With r²SCAN, we obtain for Ca5Ag2Zn (I4/mcm) a N(E_F) of 0.67 per eV per atom.
With r2SCAN+U, we obtain for KTi3Si2O(PO4)6 (No. 163) a N(E_F) of 0.28 per eV per atom.
With r²SCAN, we obtain for MgPtZn (Cmcm) a N(E_F) of 0.34 per eV per atom.
Calculations on Y5ScRh6 (No. 65) with r²SCAN yield a N(E_F) of 0.40 per eV per atom.
Calculations on La2MgNiBi (No. 123) with r2SCAN+rVV10 yield a N(E_F) of 0.50 per eV per atom.
With r²SCAN, we obtain for SrIrSn2 (No. 63) a N(E_F) of 0.43 per eV per atom.
With r2SCAN+rVV10, we obtain for CaAu2Sb2 (No. 11) a N(E_F) of 0.17 per eV per atom.
With r²SCAN, we obtain for Sc2ZrN2 (No. 166) a N(E_F) of 0.23 per eV per atom.
Calculations on La8Ni2C (No. 12) with r²SCAN yield a N(E_F) of 0.99 per eV per atom.
Calculations on Mg4AgIn7 (No. 12) with r²SCAN yield a N(E_F) of 0.37 per eV per atom.
With r²SCAN, we obtain for Y3Cu7Zn2 (No. 166) a N(E_F) of 0.54 per eV per atom.
With r²SCAN, we obtain for CaMn4Al8 (No. 139) a N(E_F) of 0.44 per eV per atom.
Calculations on CaZrP2 (R-3m) with r²SCAN yield a N(E_F) of 0.11 per eV per atom.
Calculations on YMn2GaC (No. 63) with r²SCAN yield a N(E_F) of 0.32 per eV per atom.
Calculations on SrMg3Au (No. 11) with r²SCAN yield a N(E_F) of 0.52 per eV per atom.
Calculations on ZrAl8C7 (No. 166) with r²SCAN yield a N(E_F) of 0.058 per eV per atom.
Calculations on La4CoCd (F-43m) with r²SCAN yield a N(E_F) of 0.79 per eV per atom.
Calculations on Y2Fe3Si5 (Ibam) with r²SCAN yield a N(E_F) of 0.29 per eV per atom.
With r²SCAN, we obtain for ordered In0.75Ga0.25 (No. 225) a N(E_F) of 0.46 per eV per atom.
Calculations on CaAcZnGa (No. 216) with r²SCAN yield a N(E_F) of 0.36 per eV per atom.
Calculations on ScPt8 (No. 139) with r²SCAN yield a N(E_F) of 1.04 per eV per atom.
With r²SCAN, we obtain for LaPt2Ga5 (No. 71) a N(E_F) of 0.28 per eV per atom.
Calculations on La3MgO (No. 65) with r2SCAN+rVV10 yield a N(E_F) of 0.78 per eV per atom.
Calculations on SrPd2Sn (R-3m) with r²SCAN yield a N(E_F) of 0.50 per eV per atom.